Simulation summary

CaH12O6Br2 (P321), neutral Br vacancy, 42-atom cell, from the pure elements
functional: MACE-MPA-0 (machine-learned potential)
formation energy E_f: 1.99 eV

InGaNAs (P3m1), neutral Cu interstitial, 32-atom cell, from the pure elements
functional: PBEsol
remark: doubtful
formation energy E_f: 1.09 eV

vacancy-ordered double perovskite Rb₂WCl₆, neutral missing chlorine atom (v_Cl), 36-atom cell, μ_i = μ_i(pure element)
functional: PBEsol
formation energy E_f: 3.19 eV

monoclinic SnSi₄Ge₅ (#8), neutral missing silicon atom (v_Si) (site 3 of 4), 30-atom cell, μ_i = μ_i(pure element)
functional: PBEsol
formation energy E_f: 2.47 eV

hafnium nitride iodide, neutral missing nitrogen atom (v_N) in a sheet, supercell of 24 atoms at an in-plane biaxial strain of -2%, chemical potentials of the pure elements
functional: PET-OMat-S (machine-learned potential)
formation energy E_f: 3.42 eV

trigonal Ge₂Si (#156), neutral missing silicon atom (v_Si) (next to 4 Ge), in the silicon-rich limit, using a cell of 36 atoms
functional: MACE-MPA-0 (machine-learned potential)
formation energy E_f: 2.05 eV

monoclinic Ta₅NbN₆ (#8), neutral missing tantalum atom (v_Ta) (site 1 of 4), 24-atom cell, μ_i = μ_i(pure element)
functional: PBE
formation energy E_f: 4.80 eV

monoclinic Si₅C₃Ge₂ (#8), neutral missing carbon atom (v_C) (site 3 of 3), 30-atom cell, μ_i = μ_i(pure element)
functional: r2SCAN+rVV10
remark: doubtful: it includes the strain energy of another functional's geometry
formation energy E_f: -1.02 eV